{"formula": "monoclinic C4H12AgN2O6", "sg": "C2/c", "xc": "r²SCAN+D3(BJ)", "remark": "without LO-TO splitting", "highest-frequency Γ mode without LO–TO splitting [cm⁻¹]": 3487}
{"formula": "rutile WO2", "sg": "P42/mnm", "case": "at 1.5 GPa", "xc": "DFT (r2SCAN)", "D(E) averaged from about 0.2 eV below to about 0.2 eV above E_F [states/eV per atom]": 0.293}
{"formula": "TiRuAl2", "sg": "F-43m", "case": "+0.75% biaxial strain in the (111) plane", "xc": "GW (G0W0@HSE06)", "calculated band gap E_g [eV]": 0.55}
{"formula": "orthorhombic Mo2PtRh", "sg": "Cmmm", "case": "+2.25% [100]/[010] shear strain", "xc": "WC", "D(E) averaged from about 0.2 eV below to about 0.2 eV above E_F [states/eV per atom]": 0.749, "average Fermi velocity [10⁵ m/s]": 4.560}
{"formula": "cubic Sc3Tl", "sg": "Pm-3m", "xc": "DFT (LDA)", "enthalpy of formation [eV atom⁻¹]": -0.30}
{"formula": "rhombohedral CuInO6Sn2", "sg": "R3", "case": "-1.5% [0001] uniaxial strain", "xc": "DFT (r2SCAN)", "lattice parameter along the a axis [Å]": 5.422, "unit-cell parameter c [Å]": 14.51, "ρ [g/cm3]": 6.900, "mean nearest-neighbor separation [Å]": 2.047, "shortest center-to-vertex distance in the Sn coordination polyhedron [Å]": 2.033, "first-shell Sn bond distance (max.) [Å]": 2.135}
{"formula": "monoclinic FeMn3Pd4", "sg": "P2/m", "case": "(001) in-plane biaxial strain of +1%, no out-of-plane cell relaxation", "xc": "vdW-DF2", "D(E) averaged from about 0.2 eV below to about 0.2 eV above E_F [states/eV per atom]": 0.680, "spin polarisation in the vicinity of the Fermi level [%]": -55.84, "largest on-site spin moment [μB]": 3.760}
{"formula": "triclinic C16H4Cl4N4", "sg": "P-1", "case": "at 4 GPa", "xc": "HSE06+D3", "calculated direct gap E_g,dir [eV]": 2.303}